Simulation summary

Calculations on Hf2ZrTiO8 (Pm) (-3.6% uniaxial strain along [001], other dimensions held) with GGA-PBEsol (remark: doubtful) yield a hole effective mass (harmonic mean over directions) of 2.411 mₑ and an E(ε) − E(0) of 11.85 meV/atom.